Computed values

crystal; symmetry; case; theory; result
Bi2GeO5; Cmc2_1; temperature: 300; Boltzmann equation in PET-MAD, on a structure that the potential relaxed and DFT didn't; "Tr(κL)/3 at 300 K (BTE, ML interatomic potential) 1.41 W/(m K); lattice thermal conductivity along the most conductive direction at 300 K from the Boltzmann transport equation with a machine-learned potential 1.79 W/(m K); Boltzmann-transport lattice thermal conductivity κl along the poorest-conducting direction at 300 K from a machine-learned force field 1.06 W/(m K); κph anisotropy ratio (max/min, 300 K, MLFF + BTE) 1.68; average isotopically pure lattice thermal conductivity at 300 K (BTE, machine-learning potential) 1.41 W/(m K); average fractional linewidth Γ/ω at T = 300 K from the phonon BTE with an ML potential 4.80 %"
ZrSn3O8; P2; -; r²SCAN; bulk modulus B0 191 GPa
HgS; Pnma; temperature: 600, bands: hse06, carriers: electrons, doping: 19; AMSET without the carriers' screening of phonons (r2SCAN's bands fitted to HSE06's, with spin-orbit coupling); "electron mobility at 600 K (AMSET) 12 cm² V⁻¹ s⁻¹; electron mobility μe at 600 K along the second-highest-mobility axis (AMSET) 13 cm² V⁻¹ s⁻¹; ratio of POP to total scattering rate for electrons in the pristine crystal at T = 600 K 94 %; polar optical phonon scattering rate of electrons in the pure crystal at 600 K 303.0 per ps; electron mobility at n = 10¹⁹ cm⁻³ and 600 K (AMSET) 11 cm² V⁻¹ s⁻¹; σ (AMSET, ne = 10¹⁹ cm⁻³, T = 600 K) 18 S/cm"
La3BiO7; Cmcm; -; r²SCAN; "ρ_calc 6.96 g/cc; E_hull (compound itself excluded from the hull) -62 meV/atom; cohesive energy 6.02 eV atom⁻¹"